Calculated properties

non-crystalline In–Ga–Zn oxide with [In]:[Ga]:[Zn] = 1:1:2, In atom (bonded to 6 O; 3.87 Å from the defect) at interstitial H (charge -1; as H on metal; nearest metals Zn at 1.7 Å, In at 1.9 Å, Zn at 3.2 Å, Ga at 3.3 Å and Ga at 3.3 Å) by LAK on r²SCAN geometries (remark: such values missed their lab check, which had only other elements; a learned potential made the glass; usually not the lowest form at this charge) -> ¹¹⁵In C_Q 331 MHz
non-crystalline In–Ga–Zn oxide with [In]:[Ga]:[Zn] = 3:1:1, In atom (bonded to 5 O; 2.71 Å from the defect) at interstitial H (charge -1; as a hydroxyl; nearest metals In at 2.7 Å, In at 2.7 Å, In at 2.9 Å, In at 3.0 Å and Ga at 3.0 Å) by LAK on r²SCAN geometries (remark: such values missed their lab check, which had only other elements; a learned potential made the glass; metals trap two of the electrons, and in HSE06 such forms are almost never as stable as charge +1) -> ¹¹⁵In C_Q 266 MHz
amorphous ternary oxide containing indium and gallium in a mole ratio of 3 to 1, In atom (bonded to 6 O; 3.71 Å from the defect) at an O vacancy holding one H (charge +1; as H on metal; the missing O was bonded to 3 In and 1 Ga; nearest metals In at 2.0 Å, In at 2.2 Å, In at 2.3 Å, Ga at 2.9 Å and In at 3.7 Å) by HSE06 on r²SCAN geometries (remark: such values missed their lab check, which had only other elements; a learned potential made the glass) -> ¹¹⁵In C_Q 103 MHz
amorphous InGaZnO4 quenched at 270 K/ps, In atom (bonded to 6 O; 3.41 Å from the defect) at an O vacancy (charge 0; the missing O was bonded to 1 In, 1 Ga and 2 Zn; nearest metals Zn at 1.7 Å, Zn at 1.7 Å, Ga at 1.7 Å, In at 2.4 Å and In at 3.4 Å) by LAK on r²SCAN geometries (remark: such values missed their lab check, which had only other elements; a learned potential made the glass; includes a lasting rearrangement of the glass) -> ¹¹⁵In C_Q -197 MHz
non-crystalline In–Ga–Zn oxide with [In]:[Ga]:[Zn] = 1:1:4, In atom (bonded to 5 O and 1 H; to 5 O without the defect; 1.91 Å from the defect) at interstitial H (charge -1; as H on metal; nearest metals Zn at 1.7 Å, In at 1.9 Å, Zn at 2.5 Å, In at 2.9 Å and Zn at 3.2 Å) by r2SCAN (remark: such values missed their lab check, which had only other elements; a learned potential made the glass; usually not the lowest form at this charge) -> ¹¹⁵In C_Q 155 MHz, asymmetry η_Q of the quadrupole coupling tensor 0.30
non-crystalline In–Ga–Zn oxide with [In]:[Ga]:[Zn] = 3:1:2, In atom (bonded to 6 O at 2.13 to 2.27 Å), defect-free, melt-quenched sample 2 by r²SCAN with semicore states (remark: such values missed their lab check, which had only other elements; a learned potential made the glass) -> ¹¹⁵In C_Q -163 MHz
amorphous In-Ga-Zn oxide (In:Ga:Zn = 1:2:1), In atom (bonded to 6 O at 2.05 to 2.47 Å), defect-free, quenched sample 4 by r²SCAN with semicore states (remark: such values missed their lab check, which had only other elements; a learned potential made the glass; the sign means little, as η is near 1) -> ¹¹⁵In C_Q 172 MHz
amorphous In-Zn oxide (In:Zn = 5:1), In atom (bonded to 6 O at 2.03 to 2.30 Å), defect-free, quenched sample 1 by LAK on r²SCAN geometries (remark: such values missed their lab check, which had only other elements; a learned potential made the glass) -> ¹¹⁵In C_Q -259 MHz
amorphous In-Ga-Zn oxide (In:Ga:Zn = 2:1:1), In atom (bonded to 6 O; 3.92 Å from the defect) at an O vacancy (charge 0; the missing O was bonded to 2 Ga and 1 Zn; nearest metals Ga at 1.4 Å, Ga at 1.5 Å, Zn at 2.1 Å, Ga at 2.8 Å and Ga at 3.7 Å) by HSE06 on r²SCAN geometries (remark: such values missed their lab check, which had only other elements; a learned potential made the glass) -> ¹¹⁵In C_Q 148 MHz
non-crystalline In–Ga–Zn oxide with [In]:[Ga]:[Zn] = 4:2:3, In atom (bonded to 5 O; 2.78 Å from the defect) at interstitial H (charge -1; as a hydroxyl; nearest metals In at 2.3 Å, In at 2.5 Å, Zn at 2.5 Å, In at 2.6 Å and In at 2.8 Å) by r2SCAN (remark: such values missed their lab check, which had only other elements; a learned potential made the glass; metals trap two of the electrons, and in HSE06 such forms are almost never as stable as charge +1) -> ¹¹⁵In C_Q 343 MHz, asymmetry η_Q of the quadrupole coupling tensor 0.38
amorphous In-Zn oxide (In:Zn = 2:1), In atom (bonded to 6 O at 2.03 to 2.32 Å), defect-free, quenched sample 1 by r2SCAN (remark: such values missed their lab check, which had only other elements; a learned potential made the glass) -> ¹¹⁵In C_Q -247 MHz, asymmetry η_Q of the quadrupole coupling tensor 0.41
amorphous In-Ga-Zn oxide (In:Ga:Zn = 5:1:3), In atom (bonded to 6 O; 3.84 Å from the defect) at an O vacancy holding one H (charge +1; as H on metal; the missing O was bonded to 3 In and 1 Zn; nearest metals In at 2.0 Å, In at 2.4 Å, In at 2.5 Å, Zn at 2.9 Å and In at 3.4 Å) by r2SCAN (remark: such values missed their lab check, which had only other elements; a learned potential made the glass; the structure isn't a minimum in HSE06) -> ¹¹⁵In C_Q -102 MHz, asymmetry η_Q of the quadrupole coupling tensor 0.71
non-crystalline In–Ga–Zn oxide with [In]:[Ga]:[Zn] = 4:1:1, In atom (bonded to 5 O; to 6 O without the defect; 2.49 Å from the defect) at an O vacancy holding two H (charge 0; as two H on metals; the missing O was bonded to 2 In, 1 Ga and 1 Zn; nearest metals Ga at 2.0 Å, In at 2.4 Å, Zn at 2.4 Å, In at 2.5 Å and In at 3.2 Å) by HSE06 on r²SCAN geometries (remark: such values missed their lab check, which had only other elements; a learned potential made the glass) -> ¹¹⁵In C_Q 267 MHz
amorphous ternary oxide containing indium and zinc in a mole ratio of 1 to 5, In atom (bonded to 5 O; 2.94 Å from the defect) at an O vacancy holding two H (charge +2; as one H on metal and a hydroxyl; the missing O was bonded to 1 In and 3 Zn; nearest metals Zn at 1.9 Å, Zn at 2.2 Å, In at 2.3 Å, Zn at 2.8 Å and Zn at 3.1 Å) by HSE06 on r²SCAN geometries (remark: such values missed their lab check, which had only other elements; a learned potential made the glass) -> ¹¹⁵In C_Q 139 MHz
non-crystalline In–Ga–Zn oxide with [In]:[Ga]:[Zn] = 1:4:1, In atom (bonded to 5 O; 2.62 Å from the defect) at interstitial H (charge +1; as a hydroxyl; nearest metals Ga at 2.4 Å, Ga at 2.6 Å, In at 2.6 Å, Ga at 2.8 Å and Ga at 2.9 Å) by LAK on r²SCAN geometries (remark: such values missed their lab check, which had only other elements; a learned potential made the glass; includes a lasting rearrangement of the glass) -> ¹¹⁵In C_Q 225 MHz
amorphous ternary oxide containing indium and gallium in a mole ratio of 1 to 1, In atom (bonded to 5 O; to 6 O without the defect; 2.60 Å from the defect) at interstitial H (charge +1; as a hydroxyl; nearest metals Ga at 2.4 Å, In at 2.6 Å, In at 2.6 Å, In at 2.9 Å and In at 3.2 Å) by r2SCAN (remark: such values missed their lab check, which had only other elements; a learned potential made the glass) -> ¹¹⁵In C_Q 347 MHz, asymmetry η_Q of the quadrupole coupling tensor 0.25
amorphous In-Ga-Zn oxide (In:Ga:Zn = 2:2:1), In atom (bonded to 5 O at 2.06 to 2.23 Å), defect-free, quenched sample 3 by HSE06 on r²SCAN geometries (remark: such values missed their lab check, which had only other elements; a learned potential made the glass) -> ¹¹⁵In C_Q 172 MHz
amorphous ternary oxide containing indium and zinc in a mole ratio of 1 to 1, In atom (bonded to 6 O; to 5 O without the defect; 3.01 Å from the defect) at an O vacancy (charge +2; the missing O was bonded to 2 In and 1 Zn; nearest metals In at 2.1 Å, Zn at 2.2 Å, In at 2.3 Å, Zn at 2.9 Å and In at 2.9 Å) by HSE06 on r²SCAN geometries (remark: such values missed their lab check, which had only other elements; a learned potential made the glass) -> ¹¹⁵In C_Q 357 MHz
non-crystalline In–Ga–Zn oxide with [In]:[Ga]:[Zn] = 1:3:2, In atom (bonded to 5 O; 3.67 Å from the defect) at an O vacancy holding two H (charge 0; as two H on metals; the missing O was bonded to 2 Ga and 1 Zn; nearest metals Ga at 1.7 Å, Zn at 2.0 Å, Ga at 2.0 Å, Ga at 3.1 Å and In at 3.4 Å) by HSE06 on r²SCAN geometries (remark: such values missed their lab check, which had only other elements; a learned potential made the glass) -> ¹¹⁵In C_Q 239 MHz
amorphous In-Ga-Zn oxide (In:Ga:Zn = 2:1:3), In atom (bonded to 5 O; 3.24 Å from the defect) at an O vacancy holding one H (charge -1; as H on metal; the missing O was bonded to 2 In and 2 Zn; nearest metals Zn at 1.9 Å, In at 1.9 Å, Zn at 2.3 Å, In at 2.6 Å and Zn at 3.7 Å) by HSE06 on r²SCAN geometries (remark: such values missed their lab check, which had only other elements; a learned potential made the glass; it may ionize in a larger cell; metals trap two of the electrons, and in HSE06 such forms are almost never as stable as charge +1) -> ¹¹⁵In C_Q -304 MHz
amorphous In2O3, In atom (bonded to 5 O at 2.09 to 2.19 Å), defect-free, quenched sample 3 by LAK on r²SCAN geometries (remark: such values missed their lab check, which had only other elements; a learned potential made the glass) -> ¹¹⁵In C_Q 136 MHz
amorphous In-Ga-Zn oxide (In:Ga:Zn = 2:1:2), In atom (bonded to 5 O; 3.46 Å from the defect) at interstitial H (charge +1; as a hydroxyl; nearest metals Zn at 2.4 Å, Zn at 2.5 Å, In at 2.8 Å, Ga at 3.0 Å and In at 3.1 Å) by LAK on r²SCAN geometries (remark: such values missed their lab check, which had only other elements; a learned potential made the glass) -> ¹¹⁵In C_Q 154 MHz